| compound | symmetry | system | functional | result |
|---|---|---|---|---|
| orthorhombic Ni₃Al₂ | Fdd2, No. 43 | Co-on-Ni substitution (site 1 of 2), 1 out of 18 | r2SCAN+rVV10 | electronic density of states near the Fermi level (within about 0.4 eV) 0.662 states/eV per atom |
| La3Pt2Si4 | C2/m | - | WC | electronic density of states near the Fermi level (within about 0.4 eV) 0.613 states/eV per atom |
| tetragonal HfTiGe | I4/mmm, No. 139 | neutral B at an interstitial site, 30 atoms per supercell | DFT-PBEsol | electronic density of states near the Fermi level (within about 0.4 eV) 0.729 states/eV per atom |
| tetragonal NiAl₂O₄ | I4₁/amd, No. 141 | P-on-O substitution, 1 out of 16 | DFT-r2SCAN | electronic density of states near the Fermi level (within about 0.4 eV) 0.078 states/eV per atom; spin polarization around the Fermi energy 36.94 %; cell spin magnetic moment 7 μB; largest atomic spin magnetic moment 1.669 μB |
| rhombohedral LaZr₄Se₈ | R3̄m, No. 166 | Hf-on-Zr substitution (site 2 of 2), 1 out of 16 | DFT-r2SCAN | electronic density of states near the Fermi level (within about 0.4 eV) 0.387 states/eV per atom |
| rhombohedral TaWMoP₃ | R3, No. 146 | Hf-on-W substitution, 1 out of 4 | rMS-RPBEl | electronic density of states near the Fermi level (within about 0.4 eV) 0.411 states/eV per atom |
| orthorhombic TiNbWRu | Pmmm, No. 47 | neutral antisite W on the Nb sublattice, 32 atoms per supercell | DFT-PBEsol | electronic density of states near the Fermi level (within about 0.4 eV) 0.583 states/eV per atom |
| cubic K₂LaRuO₆ | Fm3̄m, No. 225 | - | optB86b-vdW | electronic density of states near the Fermi level (within about 0.4 eV) 0.492 states/eV per atom |